{"formula": "amorphous InGaZnO4 (cooled at 3 K/ps)", "case": "In atom (bonded to 5 O; 3.39 Å from the defect) at an O vacancy holding one H (charge -1; as H on metal; the missing O was bonded to 3 Ga; nearest metals Ga at 1.9 Å, Ga at 2.4 Å, Ga at 2.5 Å, Ga at 2.7 Å and Zn at 3.4 Å)", "xc": "LAK on r²SCAN geometries", "remark": "such values missed their lab check, which had only other elements; a learned potential made the glass; it may ionize in a larger cell; metals trap two of the electrons, and in HSE06 such forms are almost never as stable as charge +1", "¹¹⁵In quadrupolar coupling constant C_Q [MHz]": -353}